First-principles data

With mBEEF, we obtain for Sn₆Rh₄La(001) surface [I-42m, No. 121] (14.4 Å film) a theoretical bandgap energy of 0.00 eV.
Calculations on YSc2Sb3 [I4/mmm] with r2SCAN yield a theoretical bandgap energy of 0.00 eV.
With M05, we obtain for Cu₈Ba₄TeSe₇ [Pm, No. 6] a theoretical bandgap energy of 2.54 eV.
Calculations on SnGa₂CuCa [C2, No. 5] with PBEsol yield a theoretical bandgap energy of 0.00 eV.
With HSE06, we obtain for PtMo₂Nb(110) surface [Ama2, No. 40] (8.2 Å film) a theoretical bandgap energy of 0.00 eV.
With PBEsol, we obtain for PtCs₃O₄(100) surface [I4/mmm, No. 139] (16.8 Å film) a theoretical bandgap energy of 0.00 eV.
With HSE06, we obtain for GaScO₃ [P6₃/mmc, No. 194] a theoretical bandgap energy of 4.70 eV.
Calculations on In₃TeSeS₂ [P-1, No. 2] with LDA yield a theoretical bandgap energy of 0.00 eV.
Calculations on CdK₂GeSe₄(100) surface [I-4, No. 82] (11.3 Å film) with HSE06 yield a theoretical bandgap energy of 2.52 eV.
With HSE06, we obtain for ZnRhScMg(110) surface [F-43m, No. 216] (4.5 Å film) a theoretical bandgap energy of 0.00 eV.
With HSE06, we obtain for CoV₅ [Cmmm, No. 65] a theoretical bandgap energy of 0.00 eV.
Calculations on LuTi2Ir2 [Fmmm] with r2SCAN yield a theoretical bandgap energy of 0.00 eV.